Calculated properties

According to r2SCAN, the (101̄1) surface of Au1 Ba1 N1 Sr1 [R3m] has a surface energy σ of 0.52 J/m².
According to r2SCAN, the (001) surface of SrZrO3 [Pnma] has a surface energy σ of 1.31 J/m².
At the r²SCAN+rVV10 level, the (010) surface of Bi4 Hg3 Sb2 [C2/m] shows a surface energy σ of 0.37 J/m².
At the r2SCAN level, the (011) surface of Ni6 Pt5 [P1] shows a surface energy σ of 1.88 J/m².